Within LDA, zb-ZnO:Li,B with Li on 16.7% and B on 16.7% of cation sites (0 GPa, Zn32Li8B8O48 quasirandom supercell, single configuration) (remark: not checked against measurements) is found to have an a-axis length of 4.341 Å.